1. HfO2 containing a three-coordinate vacancy with Δμ(O) set to −2.1 eV: HSE06 hybrid DFT first-electron thermal trap depth below the CBM 2.10 eV, relaxation energy of the first added electron 1.28 eV, effective U 0.515 eV, binding energy 0.000 eV
2. fourfold-coordinated vacancy adjacent to Hf and Al in Y2O3 at Δμ(O) = −2 eV: VASP (PBEsol, Makov-Payne) first-electron thermal trap depth below the CBM 1.82 eV, relaxation energy of the first added electron 0.893 eV, optical ionisation energy of the first captured electron 2.71 eV, effective U 0.625 eV
3. defect complex of a threefold-coordinated vacancy and an adjacent scandium impurity in ZrO2 at Δμ(O) = −4 eV: HSE06 hybrid DFT first-electron thermal trap depth below the CBM 1.33 eV, optical ionisation energy of the first captured electron 2.34 eV, effective U 0.584 eV, binding energy 0.820 eV